Computed values

Compound; Symmetry; Theory; Result
tetragonal Ta2V2Si4Sb3P; #107; r2SCAN; "N(E) within ~0.4 eV of E_F 0.255 states/eV per atom; highest zone-center phonon frequency of the computed cell 448.9 cm⁻¹; enthalpy of mixing ΔH_mix from the P4mm end members TaVSi2Sb2 and TaVSi2P2 66.79 meV per atom"
NbWMo2Si8; P4/mmm; MS0; N(E) within ~0.4 eV of E_F 0.188 states/eV per atom